We ran PET-OMat-S (machine-learned potential) on monoclinic Ga5In3P7Sb (Pm) and found that its K_0 is 60 GPa.
We ran DFT (PBEsol) on PdCuO2 (R-3m) and found that its near-Fermi-level density of states (DOS, window half-width ≈ 0.2 eV) is 0.802 states/eV per atom and its mean Fermi velocity ⟨v_F⟩ is 3.043 10⁵ m/s.
We ran DFT (PBEsol) on tetragonal MgPt9Zr2 (P4/mmm) and found that its lowest optical-branch frequency at the BZ center (negative for an imaginary mode) is 66.35 cm^-1.
When orthorhombic Co3O4Sr (Cmmm) is calculated with r2SCAN meta-GGA, the enthalpy of formation is -1.43 eV per atom.
We ran r2SCAN meta-GGA on monoclinic Al2As4In4PSb (Cm) and found that its mean atomic volume is 27.0 Å³/atom.
When ZnCu2Ag (P4/mmm) is calculated with PET-OMat-S (machine-learned potential), the enthalpy of formation is -0.01 eV per atom.
We ran HSE06 hybrid DFT on tetragonal CuGa2PS2 (I-4m2) (+4.5% uniaxial strain along [001], other dimensions held) and found that its calculated bandgap energy is 1.52 eV.
We ran HSE06 hybrid DFT on gamma-MoC (P-6m2) and found that its calculated bandgap energy is 0.00 eV. As measured, MoC (NaCl type, Fm-3m) has a band gap of 0 eV (a metal, no gap).